Compound  Space group  Case  Functional  Remark  Result
ReRu3  P63/mmc  (0001) surface, 8.7 Å film  r2SCAN  -  density of states within about 0.2 eV of the Fermi level 1.163 states/eV per atom
NiPdSi2  P21, monoclinic  -  PBEsol  -  density of states within about 0.2 eV of the Fermi level 0.297 states/eV per atom
ordered Ta0.5Nb0.5C  -  (10-10)-oriented film, approx. thickness 8 Å, P instead of the outermost C  PBE  -  density of states within about 0.2 eV of the Fermi level 0.617 states/eV per atom
Th3Na (111)  Pm-3m, cubic  14.3 Å thick  LDA  doubtful  density of states within about 0.2 eV of the Fermi level 1.486 states/eV per atom
ordered MnSi0.5Ge0.5  P21, monoclinic  -  r2SCAN  -  density of states within about 0.2 eV of the Fermi level 0.298 states/eV per atom; spin polarisation near the Fermi level -47.17 %; largest spin moment on one atom 2.286 μB
bcc elemental iron (001)  Im-3m, cubic  5.7 Å thick  PBE  -  density of states within about 0.2 eV of the Fermi level 1.384 states/eV per atom; spin polarisation near the Fermi level -66.09 %; largest spin moment on one atom 2.927 μB
TlMgLi2 (110)  Fm-3m, cubic  7.1 Å thick  PW91  -  density of states within about 0.2 eV of the Fermi level 0.361 states/eV per atom
rock-salt ZrN  Fm-3m  (001) surface, 15.9 Å film  PBE+rVV10L  -  density of states within about 0.2 eV of the Fermi level 0.344 states/eV per atom
Hf3Co2Ge3  Cmcm  (001) surface, 13.2 Å film  PBEsol  -  density of states within about 0.2 eV of the Fermi level 0.718 states/eV per atom
ZnCuAgPt (110)  Pmm2, orthorhombic  6.7 Å thick  optB88-vdW  -  density of states within about 0.2 eV of the Fermi level 0.425 states/eV per atom
ordered Hf0.5Ti0.5Si  P21/m, monoclinic  -  LDA  -  density of states within about 0.2 eV of the Fermi level 0.285 states/eV per atom
HfZrC2  P4/mmm  -  PBE  -  density of states within about 0.2 eV of the Fermi level 0.136 states/eV per atom
VZrP (001)  Pnma, orthorhombic  7.8 Å thick  PBEsol  -  density of states within about 0.2 eV of the Fermi level 0.833 states/eV per atom
SnInNi2  Fm-3m, cubic  -  vdW-DF-C09  -  density of states within about 0.2 eV of the Fermi level 0.325 states/eV per atom; mean Fermi velocity 7.941 10⁵ m/s
titanium monosilicide (TiSi)  Cmmm, orthorhombic  (100)-oriented surface, 10.9 Å thick  revPBE  -  density of states within about 0.2 eV of the Fermi level 0.674 states/eV per atom
FeLiP (100)  P4/nmm, tetragonal  7.3 Å thick  rSCAN  doubtful  density of states within about 0.2 eV of the Fermi level 0.661 states/eV per atom